- Zn2GaAl3O8 (zinc gallium aluminum oxide) (R-3m, rhombohedral): DFT-PBEsol (remark: doubtful) hole effective mass (harmonic mean over directions) 0.849 m0
- O6 Si2 Sn1 (C2, monoclinic), constrained to the GeSi2O6 lattice: DFT-PBE hole effective mass (harmonic mean over directions) 2.871 m0
- M'-LuTaO4 (P2/c), +0.5% uniaxial strain along [010]: AM05 hole effective mass (harmonic mean over directions) 2.027 m0
- Ge1 Hf1 O6 Zn2 (R3, rhombohedral): DFT-PBE hole effective mass (harmonic mean over directions) 3.503 m0, shear modulus (VRH average) 90.44 GPa, Young's modulus (Voigt–Reuss–Hill average) 233.5 GPa, C11 342.7 GPa, C12 145.9 GPa